Computed values

formula  case  method  result
transition state of the gas-phase ligand exchange Pt(MeCp)(CH3)3 + SiH2I2 → Pt(MeCp)(CH3)2I + SiH2ICH3  singlet path  ωB97X-D3(BJ)  Pt-C distance (breaking bond) 2.47 Å; Pt-C Mayer bond order (breaking bond) 0.21; Si-I distance (breaking bond) 2.59 Å; Si-I Mayer bond order (breaking bond) 0.84; length of the forming Pt–I bond 2.78 Å; Mayer bond order of the forming Pt-I bond 0.42
transition state of the gas-phase protolysis Pt(MeCp)(CH3)3 + HCl → Pt(CH3)3Cl + MeCpH  singlet path; MeCpH: 1-methylcyclopentadiene  ωB97X-D3(BJ)  Pt-C distance (breaking bond) 2.33 Å; Pt-C Mayer bond order (breaking bond) 0.94; H-Cl distance (breaking bond) 1.32 Å; H-Cl Mayer bond order (breaking bond) 0.85; length of the forming Pt–Cl bond 3.00 Å; Mayer bond order of the forming Pt-Cl bond 0.21
the transition state of the gas-phase protolysis Pt(CH3)2(cod) + N2H4 → Pt(NH2NH)(CH3)(cod) + CH4  singlet path; cod: 1,5-cyclooctadiene  ωB97X-D3(BJ)  Pt-C distance (breaking bond) 2.46 Å; Pt-C Mayer bond order (breaking bond) 0.45; H-N distance (breaking bond) 1.30 Å; H-N Mayer bond order (breaking bond) 0.39; length of the forming Pt–N bond 2.19 Å; Mayer bond order of the forming Pt-N bond 0.46
encounter complex for gas-phase conversion of Pt(CH₂CHCH₂)₂ and Zn(C₂H₅)₂ into Pt(CH₂CHCH₂)(C₂H₅) and Zn(CH₂CHCH₂)(C₂H₅) by ligand exchange  singlet  ωB97X-D3(BJ)  Pt-C internuclear distance for the bond broken in going from reactants to products 2.13 Å; Mayer bond index of the Pt-C bond that the reaction cleaves 1.80; Zn-C internuclear distance for the bond broken in going from reactants to products 1.97 Å; Mayer bond index of the Zn-C bond that the reaction cleaves 0.96; platinum–carbon distance for the bond that the reaction forms 3.53 Å; Mayer bond order of the Pt–C bond formed in the reaction 0.00